PET-OMat-S (machine-learned potential) run on RuCo₂Ag (space group P3m1), under an applied pressure of 3 GPa finished: lowest Γ-point phonon frequency excluding acoustic modes (imaginary reported as negative) = 65.74 cm^-1
EAM (force field) run on ZrPd₃ (space group I4/mmm) finished: bulk modulus K = 160 GPa
r2SCAN meta-GGA run on Rb₂SbF₅ (space group Cmcm) finished: effective mass of electrons = 1.06 mₑ
r2SCAN meta-GGA run on CsSbTe₂ (space group R3m) (remark: without LO-TO splitting) finished: highest phonon wavenumber at q = 0 (without LO–TO splitting) = 150 cm^-1
DFT-LDA run on Ru5Al2 (space group R-3m), on the lattice of Fe5Al2 finished: magnetization M = 0.11 μ_B/atom
DFT (PBEsol) run on Hf₂TaAlC₄ (space group Pmmm) finished: density = 11.19 g/cm^3, ⟨dNN⟩ = 2.229 Å, lattice constant a = 3.192 Å, length of lattice vector b = 4.458 Å, unit-cell parameter c = 6.395 Å, avg. NN distance at the Ta site (6 neighbors) = 2.231 Å
r2SCAN+rVV10 run on Hf₂ZrSnSe₆S₂ (space group C2) finished: V/N = 25.1 A^3/atom
r2SCAN meta-GGA run on NbTa₂W₃ (space group P4/mmm) finished: ρph(300 K) in the ab plane = 6.643 uOhm cm, 300 K lattice-scattering resistivity along c = 8.023 uOhm cm, electron-phonon mass enhancement parameter λ = 0.450, electron mean free path at 300 K = 11.02 nm
MACE-MPA-0 (machine-learned potential) run on Ca2MgS3 (space group Cc) finished: heat of formation = -1.72 eV/atom
HISS run on V₂Pd₈NiRu (space group C2/m), +2.4% [010] uniaxial strain finished: DOS near EF (about ±0.4 eV) = 0.621 states/eV per atom
RPA@r2SCAN run on PdAuCoSn₂ (space group P3m1) finished: heat of formation = -0.16 eV/atom
rVV10 run on CaNaSCl (space group R3m) (remark: without LO-TO splitting) finished: highest phonon wavenumber at q = 0 (without LO–TO splitting) = 280 cm^-1